[DFT-r2SCAN] SrP3 (space group No. 12): hot-electron scattering time for polar LO-phonon emission = 23.2 fs, rate of energy dissipation of a hot electron by POP scattering = 0.589 eV/ps, me* (hot electrons) = 0.441 m_e, Pekar factor 1/ε∞ − 1/ε_0 for hot-carrier cooling = 0.0362